Calculated properties

Calculations on the transition state of the gas-phase ligand exchange MoCl4 + SiH(CH3)3 → MoHCl3 + SiCl(CH3)3 (triplet path) with ωB97X-D3(BJ) yield an absolute value of the imaginary frequency of 144 1/cm, an additional inter-reactant Mo–Si bond distance of 3.18 Å, a Mo-Si Mayer bond order (extra bond between the reactants) of 0.16, a Hirshfeld partial charge summed over the first reactant's atoms of -0.08 e and a Nα − Nβ on the first reactant fragment of 1.97.